Computed values

DFT (PBEsol) gives Pca2₁ HfO₂ with Y on 3.12% and V on 3.12% of the cation sites (σ = 0, Hf₃₀YVO₆₄ SQS (one configuration), homogeneous P reversal through Pbcm, O anions traversing the metal planes) (remark: the same calculation in r2SCAN+rVV10 missed its lab check; real films switch at far lower fields) an intrinsic coercive field from the path's steepest slope (forward) of 17.6 MV/cm and an intrinsic coercive field from the path's steepest slope (backward) of 16.4 MV/cm. r2SCAN+rVV10 predicts that a metal-ferroelectric-metal stack of (111)-oriented Pca2_1 Hf₀.₅Zr₀.₅O₂ and Pt(111) electrodes at zero bias (6 cation planes thick, ordered alloy, fcc Pt strained to fit the film, abrupt single-domain model, polarization counted from cubic fluorite, with 1/2 O added for each outermost cation at its top interface, polarized toward the top interface) (remark: the same calculation in HSE06 missed its lab check; an electrode reconstructed; the film became distorted at an interface) has an electron barrier (interface that the polarization points away from) of 2.65 eV, an electron barrier (interface that the polarization points toward) of 3.59 eV, a hole barrier (interface that the polarization points away from) of 1.98 eV and a hole barrier (interface that the polarization points toward) of 1.05 eV. rev-vdW-DF2 predicts that an ordered monolayer of the phosphonic acid C7H9O3P (R-PO(OH)2 → RPO3H* + H*, R = benzyl, H* on a surface anion) on pristine α-Al₂O₃(0001) (2.56 molecules/nm², 1 per cell) (remark: this kind of calculation missed its lab check; protons moved, so the layer isn't quite the equation's product; includes a rearrangement of the surface) has a monolayer thickness (from the uncoated surface's top atom to the molecules', not counting H) of 7.2 Å. PBEsol on r2SCAN geometries gives interstitial C (2.1 Å into the monoclinic HfO2(010) from the electrode's outer plane; nearest its centre are C at 0.0 Å, Ti at 1.9 Å and Hf at 2.1 Å) in a stack of monoclinic HfO₂(010) slab contacted on both sides by TiN(001) (remark: atoms' shifts narrowly missed their lab check; one small model of the interface; the stack has a lower, rebuilt form; includes a wider rearrangement of the stack; atoms move off their sites) an initial-state O 1s binding-energy shift caused by the defect (one atom 3.2 Å from the defect's centre) of -0.38 eV, an initial-state O 1s binding-energy shift caused by the defect (one atom 3.4 Å from the defect's centre) of -0.76 eV and an initial-state Ti 2p binding-energy shift caused by the defect (one atom 3.6 Å from the defect's centre) of 0.08 eV. r2SCAN meta-GGA gives a Zn atom (bonded to 4 O at 1.86 to 2.12 Å) in a-In–Ga–Zn–O with cation ratio In:Ga:Zn = 1:1:4 (defect-free, melt-quenched sample 6) (remark: such values missed their lab check; a learned potential made the glass) a quadrupole coupling C_Q of ⁶⁷Zn of -27.4 MHz and a field-gradient asymmetry η of 0.43. LC-ωPBE-D3(BJ)/SMD//B3LYP-D4 gives the aqueous cleavage of the In-P bond of In(OH)2(H2O)-PH2 (a cluster model of InP) by HF (4 further explicit waters, etchant at 1 mol/L, a path on which the metal first binds the new group) (remark: this method missed its lab check; includes the metal's uptake of water; the metal may hold too few waters) a Gibbs energy of the reactant complex relative to the separated reactants (25 °C) of -19.6 kJ/mol, a Gibbs energy of the first transition state relative to the separated reactants (H transfer, 25 °C) of 31.4 kJ/mol, a Gibbs energy of the first intermediate relative to the separated reactants (with the bond whole and no new group other than water on the metal, 25 °C) of -2.3 kJ/mol, a Gibbs energy of the second transition state relative to the separated reactants (In-F forms, 25 °C) of 23.8 kJ/mol, a Gibbs energy of the second intermediate relative to the separated reactants (with the bond whole and a new group other than water on the metal, 25 °C) of -11.9 kJ/mol and a Gibbs energy of the third transition state relative to the separated reactants (In-P breaks, 25 °C) of -0.4 kJ/mol. HSE06 hybrid DFT gives Al₂O₃/In₀.₅Ga₀.₅As(110) interface with a nearby arsenic vacancy (7.1 Å from interface 1 toward the In₀.₅Ga₀.₅As bulk, top (110) In₀.₅Ga₀.₅As/Al₂O₃ boundary, bonds to 2 Ga + 2 In) (remark: one site in one model) a net spin moment (charge state 0) of 1 μB, a shortest distance across the vacancy, In-In (charge state 0) of 3.11 Å and a largest Hirshfeld spin of one atom, on Ga (charge state 0) of 0.26 μB. B3LYP-D4/C-PCM predicts that the third transition state in the aqueous cleavage of the Si-P bond of SiF3-PH2 (a cluster model of phosphorus-doped silicon) by OH⁻ (3 further explicit waters, etchant at 1 mol/L, associative path; at this point: H transfer) has a Si-P distance (bond to the leaving group) of 4.124 Å and a magnitude of the imaginary frequency of 334 cm-1.